DFT results

BAs (boron arsenide) (F$\bar{4}$3m), in uniaxial strain normal to (110), lateral lattice held; r2SCAN meta-GGA; distance between the B-As neighbours that the load stretches most (at 0% tensile strain) 2.072 Å; distance between the B-As neighbours that the load stretches most (at 1.2% tensile strain) 2.086 Å; distance between the B-As neighbours that the load stretches most (at 3% tensile strain) 2.108 Å; distance between the B-As neighbours that the load stretches most (at 6% tensile strain) 2.146 Å; distance between the B-As neighbours that the load stretches most (at 9% tensile strain) 2.187 Å; distance between the B-As neighbours that the load stretches most (at 12% tensile strain) 2.227 Å